Simulation summary

* transition state for N diffusion into Si/Ti-terminated Ti5Si3(0001), N at 2.1 at./nm², between its strongest binding sites 0 to 2.15 Å and 2.15 to 4.3 Å under the surface: rev-vdW-DF2 lower frequency of the two N modes orthogonal to the reaction coordinate in a rigid host 394 cm-1, vibrational wavenumber of N in the frozen host (upper of two modes normal to the path) 708 cm-1
* N penetration TS at Al3Ta(110) (Al-terminated), N adlayer at 4.3 atoms nm⁻², 3 per cell, its weakest-bound atom between the most stable site no deeper than 2.15 Å and the most stable site 2.15–5 Å deep, other adatoms left on the surface: rev-vdW-DF2 lower frequency of the two N modes orthogonal to the reaction coordinate in a rigid host 597 cm-1, vibrational wavenumber of N in the frozen host (upper of two modes normal to the path) 617 cm-1
* N absorbed at a subsurface interstitial site of the Mo/Si-terminated tetragonal MoSi2(110) surface, N in its lowest-energy position at 2.15–4.3 Å depth, 1.9 atoms nm⁻²: rev-vdW-DF2 lowest of the three vibrational frequencies of N (host atoms fixed) 453 cm-1, N vib. freq. (fixed host, 2nd highest of 3 modes) 571 cm-1, frozen-host frequency of the hardest of the three vibrational modes of the nitrogen atom 761 cm-1
* saddle-point geometry for N migrating into the stepped Mo(321) surface, N adlayer at 5.4 atoms nm⁻², 3 per cell, its weakest-bound atom between the most stable site no deeper than 2.15 Å and the most stable site 2.15–4.3 Å deep, other adatoms left on the surface: rev-vdW-DF2 lower frequency of the two N modes orthogonal to the reaction coordinate in a rigid host 563 cm-1, vibrational wavenumber of N in the frozen host (upper of two modes normal to the path) 665 cm-1